ωB97M-V/SMD//B3LYP-D4 with no outer waters run on Cr(NH3)5(H2O)³⁺ (aq), octahedral, quartet finished: lowest Wiberg bond order from Cr to ammonia = 0.38, highest Wiberg bond order from Cr to ammonia = 0.42, Cr–O(water) Wiberg bond order = 0.30